| Formula | Space group | Case | Theory | Remark | Result |
|---|---|---|---|---|---|
| ordered Sn0.2Si0.8C | P3m1 | - | PET-OMAD-S (machine-learned potential) | - | frequency of the lowest Γ-point optical mode (negative values denote imaginary frequencies) 95.05 cm⁻¹ |
| AlCo2Nb | P4/mmm | - | DFT-r2SCAN | - | frequency of the lowest Γ-point optical mode (negative values denote imaginary frequencies) 169.1 cm⁻¹ |
| ordered In0.5Ga0.5P0.5Sb0.5 | Pmm2 | +2% equibiaxial strain in (001) | DFT (LDA) | - | frequency of the lowest Γ-point optical mode (negative values denote imaginary frequencies) 53.78 cm⁻¹ |
| Mg2O8SSe | Amm2 | - | SevenNet-0 (machine-learned potential) | - | frequency of the lowest Γ-point optical mode (negative values denote imaginary frequencies) 119.8 cm⁻¹ |
| O4SnW | P4/mmm | - | DFT-PBE | - | frequency of the lowest Γ-point optical mode (negative values denote imaginary frequencies) 127.4 cm⁻¹ |
| As2In3P | I-4m2 | - | MACE-MPA-0 (machine-learned potential) | - | frequency of the lowest Γ-point optical mode (negative values denote imaginary frequencies) 56.17 cm⁻¹ |
| ordered Ba0.5Ca0.5TiO3 | I-42m | - | rigid-ion Morse (force field) | doubtful | frequency of the lowest Γ-point optical mode (negative values denote imaginary frequencies) 45.56 cm⁻¹ |
| OZn | F-43m | -0.8% uniaxial strain parallel to [111] | PET-MAD-S 1.6+D3(BJ) (machine-learned potential) | - | frequency of the lowest Γ-point optical mode (negative values denote imaginary frequencies) 398.7 cm⁻¹ |
| SSn | - | 2D sheet, under an in-plane biaxial strain of +3% | DFT (LDA) | - | frequency of the lowest Γ-point optical mode (negative values denote imaginary frequencies) 49.42 cm⁻¹ |
| Mg4GeSiO8 | P3m1 | - | SevenNet-l3i5 (machine-learned potential) | - | frequency of the lowest Γ-point optical mode (negative values denote imaginary frequencies) 131.6 cm⁻¹ |
| Se6SiW6Zn | P-6 | - | PET-OMAD-S (machine-learned potential) | - | frequency of the lowest Γ-point optical mode (negative values denote imaginary frequencies) -84.99 cm⁻¹ |
| ordered Mg0.5Zn0.5O | P4/mmm | +3% equibiaxial strain in (001), other strain components zero | DFT-PBE | - | frequency of the lowest Γ-point optical mode (negative values denote imaginary frequencies) 137.3 cm⁻¹; ⟨ε∞⟩ 4.513 |